* Fr2AgAu5S4 (P-1): DD-PBE0 calculated E$_g$ 2.68 eV
* Ti2WIn (P4/mmm), +2% uniaxial strain along [110]: WC calculated E$_g$ 0.00 eV